Calculated properties

With r2SCAN, we obtain for Os2YGe2 in I4/mmm, #139 an elastic stiffness c33 of 248.9 GPa, an elastic stiffness c44 of 68.94 GPa, a Poisson's ratio (Hill) of 0.307, a polycrystalline longitudinal elastic wave velocity vl of 4.736 km/s, a transverse acoustic velocity vT in polycrystalline form of 2.499 km/s and a ΘD (elastic) of 318.8 K. Calculations on C20H16Br2 in P-1, #2 with DSH yield a calculated band gap of 5.57 eV. With PBEsol, we obtain for KLi2ICl2 in I-42m, #121 a static dielectric constant of 6.6. With LDA, we obtain for PdRbF6 in R-3m, #166 a V/N of 13.5 Å³/atom. Calculations on C8H8Br4 in P21/c (at 0.5 GPa) with r2SCAN+D3(BJ) (remark: doubtful) yield an electron effective mass of 2.29 m₀. With WC, we obtain for β′-ZnCu ((111) in-plane biaxial strain of -0.75%) a mean density of states in a window of roughly ±0.2 eV centred on EF of 0.242 states/eV per atom, a Fermi-surface average of vF of 13.00 10⁵ m/s, a strain energy of 1.441 meV per atom and a mean biaxial stress (tension positive) of -2.157 GPa. Calculations on NpTe in Pm-3m, #221 with HSE06 yield a V/N of 27.1 Å³/atom. Calculations on Ni3Co6NbTi2 in R3m, #160 ((11-20) in-plane biaxial strain of +0.5%) with PET-OMat-S (machine-learned potential) yield a V/N of 11.9 Å³/atom.